First-principles data

When the Sc-Ru-In compound Sc3Ru4In [R-3m] is calculated with DFT-r2SCAN, the bulk modulus B is 160 GPa. When Ba3MgRuIrO9 [P-3m1] is calculated with r2SCAN shifted to the HSE06 gap, the refractive index n (λ → ∞) is 2.84, the ε_∞ is 8.09, the index of refraction at 589 nm is 1.68, the Δn(λ → ∞) is 0.935, the birefringence at 589 nm is 1.577 and the threshold energy for direct absorption of 1 per micrometer is 1.44 eV.